First-principles data

ωB97X-D3(BJ) run on reaction HfI₄(g) + SiH₂Cl₂(g) → Hf(SiHCl₂)I₃(g) + HI(g) finished: distance between the newly bonded H and I atoms in the second product = 1.61 Å, MBO of the newly formed H–I bond in product 2 = 0.99